Within r²SCAN, Sr8Au2Sn in C2/m is found to have a nearest neighbours (Sr–Au) of 3.20 Å and a nearest neighbours (Sr–Sn) of 3.53 Å.

Cs2GeO2S in C2/m was studied in r2SCAN+rVV10, where its nearest neighbours (Ge–O) equals 1.71 Å, its nearest neighbours (Ge–S) equals 2.16 Å and its nearest neighbours (Cs–O) equals 2.95 Å.

CsS2 in I-42d, tetragonal was studied in r2SCAN+rVV10, where its nearest neighbours (S–S) equals 2.06 Å and its nearest neighbours (Cs–S) equals 3.39 Å.

Sr2Cu2Zn15 in R-3m, rhombohedral was studied in r²SCAN, where its nearest neighbours (Zn–Zn) equals 2.56 Å, its nearest neighbours (Cu–Cu) equals 2.57 Å and its nearest neighbours (Sr–Cu) equals 3.17 Å.

Within r²SCAN, ScMgTi2N in P4/mmm, tetragonal is found to have a nearest neighbours (Ti–N) of 2.10 Å, a nearest neighbours (Sc–N) of 2.22 Å and a nearest neighbours (Sc–Mg) of 2.98 Å.

Sc2Au4ZnGa in R-3m, rhombohedral was studied in r²SCAN, where its nearest neighbours (Au–Zn) equals 2.79 Å, its nearest neighbours (Sc–Au) equals 2.81 Å and its nearest neighbours (Au–Ga) equals 2.85 Å.

YCu2Ga2 in P4/nmm was studied in r²SCAN, where its nearest neighbours (Cu–Ga) equals 2.37 Å and its nearest neighbours (Y–Ga) equals 3.12 Å.

Within r²SCAN, La4Pd2Cu5 in P2/m, monoclinic is found to have a nearest neighbours (Cu–Cu) of 2.37 Å, a nearest neighbours (Pd–Cu) of 2.54 Å, a nearest neighbours (La–Cu) of 2.95 Å and a nearest neighbours (La–Pd) of 3.00 Å.

K2Na2ZnAs2 in R-3m was studied in r2SCAN+rVV10, where its nearest neighbours (Zn–As) equals 2.27 Å, its nearest neighbours (Na–As) equals 3.15 Å and its nearest neighbours (K–As) equals 3.27 Å.

Within r²SCAN, LaMgGeF in P4/nmm is found to have a nearest neighbours (La–F) of 2.60 Å and a nearest neighbours (Mg–Ge) of 2.73 Å.

Na3Np3HfS8 in R-3m, rhombohedral was studied in r²SCAN, where its nearest neighbours (Hf–S) equals 2.58 Å, its nearest neighbours (Np–S) equals 2.79 Å and its nearest neighbours (Na–S) equals 2.91 Å.

Within r2SCAN+U, Mn3O4F2 in P-1 is found to have a nearest neighbours (Mn–O) of 1.81 Å and a nearest neighbours (Mn–F) of 1.96 Å.

Na3NdPm2Te6 in C2/m, monoclinic was studied in r2SCAN+rVV10, where its nearest neighbours (Pm–Te) equals 3.15 Å, its nearest neighbours (Nd–Te) equals 3.17 Å and its nearest neighbours (Na–Te) equals 3.22 Å.

CaCo3P2 in C2/m, monoclinic was studied in r²SCAN, where its nearest neighbours (Co–P) equals 2.18 Å and its nearest neighbours (Ca–P) equals 2.95 Å.

Within r2SCAN+rVV10, RaCrAsO in P4/nmm, tetragonal is found to have a nearest neighbours (Cr–As) of 2.51 Å and a nearest neighbours (Ra–O) of 2.57 Å.

Li2LaGdF8 in I-4 was studied in r²SCAN, where its nearest neighbours (Li–F) equals 1.89 Å, its nearest neighbours (Gd–F) equals 2.29 Å and its nearest neighbours (La–F) equals 2.39 Å.

Within r2SCAN+rVV10, Na2AuSbCl6 in P1, triclinic is found to have a nearest neighbours (Au–Cl) of 2.29 Å, a nearest neighbours (Sb–Cl) of 2.47 Å and a nearest neighbours (Na–Cl) of 2.72 Å.

YInSi in Cmcm, orthorhombic was studied in r²SCAN, where its nearest neighbours (Si–Si) equals 2.41 Å, its nearest neighbours (In–Si) equals 2.89 Å and its nearest neighbours (Y–Si) equals 2.95 Å.

Mg3MnO4 in Cmmm, orthorhombic was studied in r2SCAN+U, where its nearest neighbours (Mg–O) equals 2.09 Å and its nearest neighbours (Mn–O) equals 2.18 Å.

Within r²SCAN, EuBi3V4O16 in P-4m2 is found to have a nearest neighbours (V–O) of 1.71 Å, a nearest neighbours (Eu–O) of 2.37 Å and a nearest neighbours (Bi–O) of 2.38 Å.

Sc3HfP4 in Cmmm was studied in r²SCAN, where its nearest neighbours (Hf–P) equals 2.63 Å and its nearest neighbours (Sc–P) equals 2.64 Å.

HfNiPtCu in I-4m2, tetragonal was studied in r²SCAN, where its nearest neighbours (Hf–Ni) equals 2.72 Å, its nearest neighbours (Hf–Pt) equals 2.72 Å and its nearest neighbours (Ni–Cu) equals 2.72 Å.

NiPd2Pt6 in C2/m was studied in r²SCAN, where its nearest neighbours (Ni–Pt) equals 2.68 Å, its nearest neighbours (Pt–Pt) equals 2.71 Å and its nearest neighbours (Pd–Pd) equals 2.75 Å.

Within r2SCAN+rVV10, Ca2MgZnBi4 in I-4m2, tetragonal is found to have a nearest neighbours (Mg–Bi) of 2.92 Å, a nearest neighbours (Zn–Bi) of 2.92 Å, a nearest neighbours (Bi–Bi) of 3.17 Å and a nearest neighbours (Ca–Bi) of 3.36 Å.